Task: estimate the r2SCAN result for P substituting for Ni at the (011) twin boundary in MnP-type NiSi (1.51 solute atoms per nm²) (remark: not checked against measurements).
Answer: segregation energy from the same sort of site in bulk NiSi (negative if bound) at the most stable site -0.43 eV

Q: What does PBEsol give for the band of the antisymmetric stretch of H bonded to B and Si (mixed with the symmetric stretch of H bonded to B and Si; one mode per cell) at the reacting site after the step B2H6(g) → BH3* + BH3(g) (at the two atoms of one dimer (bare Si and bare Ge)) on otherwise H-covered Si(001)-2×1 (2.4 nm² cell) (remark: not checked against measurements; the product may have lower forms; rough, from few k-points)?
A: The total in-plane IR intensity per cell (both components added) is 33 km/mol.

Q: What does r2SCAN + transition-state theory give for O-site vacancy in a low-density amorphous InGaZnO4 model (5.53 g/cm³) (168-atom supercell, sample 4) (remark: a learned potential made the glass; not checked against measurements; corrected for the glass's own relaxation)?
A: The activation energy of diffusion for the defect in the +2 charge state, 100–400 °C is 1.30 eV and the log10 of the Arrhenius prefactor of the diffusivity in cm²/s for charge +2 between 100 and 400 °C is -0.6.

Q: What does r2SCAN+rVV10 give for a Cl atom (bonded to Ti, and to Al of the surface; one of 4 alike) of intact adsorbed TiCl4 on clean AlN(10-10) (coverage = 1.08/nm2) (remark: partly dissociated, with a bond stretched by over 18%)?
A: The Cl-Ti bond distance is 2.57 Å, the bond length between adsorbate Cl and surface Al is 2.32 Å and the height along the surface normal, measured from the adsorbate-free slab's topmost heavy atom is 2.1 Å.

Task: estimate the LAK + Landauer transport result for B solute at the Σ5(001) twist GB in bcc Mo (interstitial occupancy, solute areal density of 1.01×10¹⁴ cm⁻²) (remark: the same calculation in r2SCAN missed its lab check on pure metals' clean boundaries; may not be converged).
Answer: additional specific resistance due to the solute 0.030 fΩ m², resistance-area product 1.22 fΩ m², mean reflection coefficient for electrons 59.4 % and area-normalised Landauer conductance, G/A 0.4855 ×10¹⁵ S/m²

Q: What does PBE0-D3(BJ) on r2SCAN+rVV10 geometries give for one H2O molecule in Ta2O5 in the amorphous state (guest in the most stable position of one cell, its centre 2.08 Å from the nearest atom of the empty glass, nearest guest–host pair H–O at 1.52 Å) (remark: not checked against measurements; a learned potential made the glass; for the intact gas, which may also react with the glass)?
A: The ΔE_sol (free gas → dissolved state, negative if exothermic) is -1.26 eV.

Task: estimate the LDA result for the antipolar Pbca phase of ZrO2 with Ba substituted on 3.12% of the cation sites and 1.56% of the O sites vacant for charge compensation (no applied stress, one SQS realization with cell contents Zr31BaO63) (remark: not checked against measurements).
Answer: shortest pseudocubic lattice parameter 4.988 Å, intermediate pseudo-cubic cell parameter 5.061 Å and maximum pseudocubic lattice parameter 5.230 Å

Q: What does B2GP-PLYP-D3(BJ)//ωB97X-D3(BJ) give for the gas-phase dissociative ionization e⁻ + CuCl(NCMe) → Cu(NCMe) + Cl⁺ + 2 e⁻ (NCMe: acetonitrile) (remark: not checked against measurements)?
A: The minimum energy thermochemically required for the reaction at 0 K is 18.02 eV.

Q: What does a collision-limit estimate on CCSD(T)//PBE0-D3(BJ) give for the gas-phase reaction FeCp(SiH3)(CO)2 → FeCp(SiH3)(CO) + CO (remark: not checked against measurements; a ground state's spin is unsure; a large T1 diagnostic)?
A: The maximum possible log10 k∞ at 200 °C, k∞ in s⁻¹ is -4.5, the maximum possible log10 k∞ at 300 °C, k∞ in s⁻¹ is -0.3 and the maximum possible log10 k∞ at 400 °C, k∞ in s⁻¹ is 2.6.

Task: estimate the rev-vdW-DF2 + harmonic transition-state theory result for N diffusing outward at the W(110) surface (5.3 N/nm² adlayer (3/cell), weakest-bound atom, 2.15–4.3 Å deep → subsurface ≤ 2.15 Å deep, most stable site of each range, rest on the surface) (remark: not checked against measurements).
Answer: log₁₀[k(200 °C)/s⁻¹] 0.2, log₁₀[k(300 °C)/s⁻¹] 2.4 and log₁₀[k(400 °C)/s⁻¹] 4.0

Task: estimate the rev-vdW-DF2 result for I-adsorbed RhSi(011) (MnP-type, Si-terminated, axes b < a < c) (surface cell area 1.58 nm²).
Answer: φ (coverage 10.1 nm⁻²) 4.95 eV and adsorbate Bader charge, averaged over the adlayer, at 10.1 adsorbates/nm² -0.16 e

Q: What does HISS give for an O vacancy holding two H in amorphous Ga-Zn oxide (Ga:Zn = 1:5) (no. of sampled sites that can trap electrons: 7, Fermi level position: CBM) (remark: a learned potential made the glass; not checked against measurements)?
A: The percentage of sites favoring the 0 charge state energetically is 71 % and the percentage of sites favoring the +2 charge state energetically is 29 %.

Task: estimate the HSE06 ΔSCF on r2SCAN geometries result for an In atom (neighbours O at 2.13, 2.13, 2.18, 2.21 and 2.23 Å; H at 1.86 Å; nearest metal Ga at 3.13 Å; 1.86 Å from the defect) at an O vacancy holding one H (charge -1; as H on metal; the missing O was bonded to 3 In and 1 Ga; nearest metals In at 1.6 Å, In at 1.7 Å, In at 2.5 Å, In at 3.3 Å and In at 3.4 Å) in a-In–Ga–Zn–O with cation ratio In:Ga:Zn = 4:1:1 (remark: not checked against measurements; a learned potential made the glass; it may ionize in a larger cell; metals trap two of the electrons, and in HSE06 such forms are almost never as stable as charge +1; without the cell's charged background, about 0.2 eV higher per unit of positive charge).
Answer: In 3d core-level shift (CLS) from the mean In binding energy in the pristine film -0.25 eV

Task: estimate the LDA result for the perovskite polymorph of SrHfO3 (film orientation: (111), biaxial strain: -2%, SG: P21/c, axes: pseudocubic a ≤ b ≤ c, T: 0 K, single domain, constant strain) (remark: not checked against measurements).
Answer: ΔD/(ε0 ΔE) normal to the film between E = ±1 MV/cm 27.8, field-induced polarization perpendicular to the film at 1 MV/cm 2.37 μC/cm2 and out-of-plane Wst at 1 MV/cm 1.19 J/cm³

Task: estimate the HSE06 (partly with r2SCAN force constants) + T-matrix and Boltzmann transport result for B_i in cubic C (carbon) (Fd-3m) (charge state q = 0, spin S = 1/2) (remark: the same calculation in r2SCAN missed its lab check; leaves out scattering by the defect's spin or reorientation; from a small supercell, whose images affect the defect strongly).
Answer: lattice thermal conductivity κL (300 K, 1e17 defects/cm³) 2600 W/m-K, lattice component of the thermal conductivity at 300 K with 1 × 10¹⁸ defects per cm³ 2440 W/m-K, κph (T = 300 K, n_def = 1 × 10¹⁹ cm⁻³) 1700 W/m-K, κph (T = 300 K, N_def = 1 × 10²⁰ cm⁻³) 719 W/m-K and phononic thermal conductivity at 300 K with 1 × 10²¹ defects per cubic centimetre 257 W/m-K

Task: estimate the PBE0-D3(BJ)//ωB97X-D3(BJ) result for the gas-phase dissociative ionization e⁻ + HfEtCl3 → HfEtCl2⁺ (rearranged) + Cl + 2 e⁻ (remark: not checked against measurements).
Answer: minimum energy thermochemically required for the reaction at 0 K 12.08 eV